SOGGA predicts that Ta5Ru6Cu [Immm] has an electronic DOS in a window of about ±0.4 eV centered on the Fermi energy of 0.763 states/eV per atom.
r²SCAN gives the neutral point defect Nb_Al (8-fold site) in tetragonal NbCo2Al3 [P4/mmm, tetragonal] (cell size N_atoms = 24) an electronic DOS in a window of about ±0.4 eV centered on the Fermi energy of 0.526 states/eV per atom.
r²SCAN predicts that orthorhombic CaLaAgSi3 [Fmmm, orthorhombic] has an electronic DOS in a window of about ±0.4 eV centered on the Fermi energy of 0.348 states/eV per atom.
r2SCAN+SOC gives Re substituting for Mo (14-fold site) in Ta2Mo3 [I4/mmm] (1 in 15) an electronic DOS in a window of about ±0.4 eV centered on the Fermi energy of 0.493 states/eV per atom.
optPBE-vdW predicts that La3Ir7Cu2 [C2/m] has an electronic DOS in a window of about ±0.4 eV centered on the Fermi energy of 0.716 states/eV per atom.
r²SCAN gives Zr6FeZn [C2/m] an electronic DOS in a window of about ±0.4 eV centered on the Fermi energy of 0.974 states/eV per atom, a spin polarization ratio near the Fermi energy of -6.60 % and a max. atomic spin moment ms of 2.052 μB.
r²SCAN predicts that the point defect Co_Ag in trigonal Ag2IrF6 [P-31m, trigonal] (1/6 substitution) has an electronic DOS in a window of about ±0.4 eV centered on the Fermi energy of 0.356 states/eV per atom, a spin polarization ratio near the Fermi energy of -65.77 %, a cell spin magnetic moment of 5 μB and a max. atomic spin moment ms of 2.725 μB.
r²SCAN gives the point defect Ti_Sn in trigonal IrSn [P-3m1, trigonal] (1/18 substitution) an electronic DOS in a window of about ±0.4 eV centered on the Fermi energy of 0.410 states/eV per atom.
rev-vdW-DF2 gives the neutral point defect V_Ru (8-fold site) in rhombohedral Sc4Ru3Ga [R-3m, rhombohedral] (cell size N_atoms = 32) an electronic DOS in a window of about ±0.4 eV centered on the Fermi energy of 0.530 states/eV per atom.
r2SCAN+SOC gives the neutral point defect Zr_i in hexagonal Zr4GaSnN2 [P-6m2, hexagonal] (cell size N_atoms = 32) an electronic DOS in a window of about ±0.4 eV centered on the Fermi energy of 0.452 states/eV per atom.
r²SCAN gives the point defect Ge_Al (next to 4 Pt) in tetragonal Pt2CuAl3 [P-4m2, tetragonal] (1/12 substitution) an electronic DOS in a window of about ±0.4 eV centered on the Fermi energy of 0.371 states/eV per atom.
WC gives trigonal ordered InP0.5As0.5 [P3m1, trigonal] an electronic DOS in a window of about ±0.4 eV centered on the Fermi energy of 0.406 states/eV per atom.
BEEF-vdW predicts that the point defect W_V in rhombohedral Sc3VRu4 [R-3m, rhombohedral] (1/4 substitution) has an electronic DOS in a window of about ±0.4 eV centered on the Fermi energy of 0.569 states/eV per atom.
HSE predicts that the point defect Pb_Sn (next to 1 Ge, 2 Si and 1 Sn) in triclinic ordered Sn0.4Ge0.2Si0.4 [P-1, triclinic] (1/12 substitution) has an electronic DOS in a window of about ±0.4 eV centered on the Fermi energy of 0.037 states/eV per atom.
GGA-PBEsol gives the point defect Li_Au (6-fold site) in rhombohedral YPdAu4 [R3m, rhombohedral] (1/16 substitution) an electronic DOS in a window of about ±0.4 eV centered on the Fermi energy of 0.396 states/eV per atom.
r2SCAN+SOC gives Pb substituting for In in CsCl-type RhIn [Pm-3m] (1 in 16) an electronic DOS in a window of about ±0.4 eV centered on the Fermi energy of 0.523 states/eV per atom.